Simulation summary

According to r2SCAN-D4//ωB97X-D3(BJ), the gas-phase dissociative electron attachment e⁻ + CuH(acac) → CuH + acac⁻ (acac: acetylacetonato) (remark: not checked against measurements) has a thermodynamic energy threshold E_thr at 0 K of 0.22 eV.
According to PBE0-D3(BJ)//ωB97X-D3(BJ), the gas-phase dissociative electron attachment e⁻ + Nb(OEt)2 → Nb(OEt) + OEt⁻ (remark: not checked against measurements) has a thermodynamic energy threshold E_thr at 0 K of 3.49 eV.
According to ωB97M-V/SMD//B3LYP-D4, aqueous-phase OH⁻ attack cleaving the Zr–N linkage of the ZrF3-NHZr(OH)3 cluster representing an oxidized zirconium nitride surface (hydrolysis in 1 M etchant with 3 extra explicit solvent waters) (remark: this method missed its lab check; the change with temperature is unreliable; the metal has fewer neighbors than in many solids, so may react far more easily than its film; the metal may hold too few waters; ωB97M-V's barriers on metals are below measured ones; forms with a further bridge, which can be much lower, were left out) has a Gibbs free energy barrier at 80 °C (largest rise from the reactants or any preceding minimum) of 43.3 kJ/mol and a log10 of the reaction rate per bond in 1/s from the Eyring equation at 80 °C with 1 M etchant of 6.5.
At the r2SCAN+rVV10 level, 180° domain wall on (010) in ferroelectric orthorhombic Pca2_1 HfO2 with H substituted for O at the wall (tetragonal order parameter reversed, polar layers unshifted, local Pbca symmetry, defect charge +1, position (0.25, 0.75, 0.25) in the nonpolar reference cell, O site with CN = 3, one defect per 53 Å² of DW) shows a minimum H bond length at the lowest-energy domain-wall site of 2.10 Å, a Bader charge on H at the lowest-energy domain-wall site of -0.65 e, a shortest H bond length in the preferred domain of 2.10 Å and a Bader charge of H in its preferred domain of -0.65 e.